Crystal & Symmetry & Case & Theory & Remark & Result & experiment \\
\hline
Cs4TeO5 & I4 & - & r2SCAN+rVV10 & - & density 5.35 g/cm³; cohesive energy 3.60 eV/atom & - \\
PdSiSe & Pca2$_{1}$ & hydrogen interstitial defect & a hydrogen-like model (on r2SCAN's band mass) & a hydrogen-like estimate & defect's donor level, below the conduction-band bottom 0.00 eV; defect's deepest level, from the nearer band edge 0.00 eV & - \\
Y6Hf12Ga4N9 & C2/m & - & PBEsol & - & shear modulus 103 GPa; Young's modulus 253 GPa & - \\
PtAuHg$_{2}$ & I4/mmm & - & r²SCAN & - & volume 18.4 Å³ per atom & - \\
Fe8Co16Sn7P & Fm-3m & - & r²SCAN & - & shear modulus 86 GPa; Young's modulus 224 GPa & - \\
CuGaTe$_{2}$ & Pna2$_{1}$ & - & r2SCAN+rVV10 & - & bulk modulus 57 GPa & CuGaTe2 (chalcopyrite, I-42d): bulk modulus = 44 GPa \\
BiInSn$_{6}$Te$_{8}$ & P4/mmm & - & r²SCAN & - & formation energy -0.26 eV per atom & - \\
Na$_{2}$Sr$_{7}$O$_{8}$ & R$\bar{3}$m & - & r2SCAN+rVV10 & - & density 4.68 g/cm³; energy above competing phases 91 meV/atom; cohesive energy 4.93 eV/atom & - \\
GaGeSe & R$\bar{3}$m & - & a fit to the RPA's screening (on r2SCAN's bands) & - & inverse range of the screening 1.18 Å⁻¹ & - \\
ordered ScSe$_{0.5}$S$_{0.5}$ & R$\bar{3}$m & (10$\bar{1}$4) surface plane & LDA & - & surface energy 0.72 J/m² & - \\
Ba$_{2}$SrMgTa$_{2}$O$_{9}$ & P3m1 & (11$\bar{2}$0) surface plane & r²SCAN & - & surface energy 1.27 J/m² & - \\
Sc2MnRh & Fm-3m & - & r²SCAN & - & volume 18.0 Å³ per atom & - \\